Simulation summary

## Yb-Pd-Ir compound YbPdIr (space group Imma)
SevenNet-l3i5 (machine-learned potential) results
remark: doubtful: the cell and its end members may not have kept one structure
ΔH_mix relative to YbIr2 (Fd-3m) and YbPd2 (Fd-3m): 96.80 meV per atom